Computed values

formula; system; method; remark; Si-Ge distance at the transition state (a bond that the reaction forms) [Å]; H-Cl distance at the transition state (a bond that the reaction forms) [Å]; Si-H distance at the transition state (a bond that the reaction breaks) [Å]; Ge-Cl distance at the transition state (a bond that the reaction breaks) [Å]; lower bound on the transition state's imaginary frequency [cm-1]
(110) face of germanium capped with chlorine atoms; "reaction SiH4(g) + Cl* → SiH3* + HCl(g) (exchange with a surface group; the two bonds swap partners) at a surface Ge atom, 1.36 nm² cell"; r²SCAN+rVV10; includes the strain of a crowded layer; 2.76; 1.65; 1.79; 3.17; 604